DFT results

FeAlSn (I4mm, no. 107) / LDA (remark: doubtful: it includes the strain energy of another functional's geometry) / E_f -0.03 eV/atom
Sc3Au2Zn (P4/mmm) / SevenNet-l3i5 (machine-learned potential) / E_f -0.67 eV/atom
Ti₃InO (Cmcm, no. 63) / LDA / electronic DOS in a window of about ±0.2 eV centered on the Fermi energy 0.626 states/eV per atom
Ti3Mo4 (I4/mmm), +0.8% biaxial strain in the (001) plane / GGA-PBEsol / calculated energy band gap 0.00 eV